Calculated properties

When hexagonal Ti$_4$TeSe$_3$ (space group P-6m2, #187) is calculated with SevenNet-0 (machine-learned potential) (remark: without LO-TO splitting), the ω$_{max}$(Γ) is 254 cm-1.

We ran PBEsol on Ti2CN (space group R-3m) (at 5 GPa) and found that its volume change is -1.684 %.

When WSe3 (space group Imma) is calculated with PBEsol, the formation energy per atom is -0.08 eV atom⁻¹.

When monoclinic SiGe (space group Cm, #8) (under biaxial strain of +1.6% in the (010) plane, other dimensions fixed) is calculated with HSE06, the calculated band gap is 1.06 eV. In the lab, Si0.5Ge0.5 (alloy, amorphous) shows an optical gap of 1.43 eV (film, hydrogenated a-Si,Ge:H, about 50 at.% Ge, magnetron sputtered, Tauc plot).